YRuZn4 (F-43m) | HSE06 | density of states within about 0.4 eV of the Fermi level 0.378 states/eV per atom